Simulation summary

| formula | symmetry | case | expt. | method | remark | result |
|---|---|---|---|---|---|---|
| TaNbC | P3m1 | (11-20)-oriented surface, 6.2 Å film | - | DFT-PBE | - | theoretical energy gap 0.00 eV |
| In2Te5 | Cmc2_1 | - | In2Te5 (phase not stated): formation enthalpy = -175.3 kJ/mol (298.15 K) | DFT-r2SCAN | doubtful: it includes the strain energy of another functional's geometry | formation enthalpy -0.31 eV/atom |
| Ge4Si | C2/m | (100)-oriented surface, 5.7 Å film, hydrogen-capped | bulk Ge0.8Si0.2 (alloy, Fd-3m): band gap = 0.86 eV (single crystal) | HSEsol | doubtful: the cell's symmetry or starting geometry may have kept it from a lower structure | theoretical energy gap 2.35 eV |
| Ta2O5 | C2/m | (001)-oriented surface, 13.8 Å film | - | DFT-PBE | - | ionisation energy 6.37 eV |
| Sr2HfRuO6 | I4/m | Pb substituting for Sr, 1 in 6 | - | DFT-PBEsol | doubtful | substitutional energy 4.29 eV |
| α-MoCl3 | C2/m | neutral Mo_{i} defect, 32-atom cell | - | HSE06@PBE | - | theoretical E_LUMO − E_HOMO 0.930 eV; M_tot per cell 0.000 μB; largest atomic spin magnetic moment 1.526 μB |
| Zr | - | (10-10) film, about 11 Å thick | - | DFT-PBEsol | - | electronic density of states near the Fermi level (within about 0.2 eV) 1.406 states/eV per atom |
| MgC2 | I4/mmm | (001)-oriented surface, 14.1 Å film | - | HSE06@PBE | - | theoretical smallest direct gap 3.660 eV |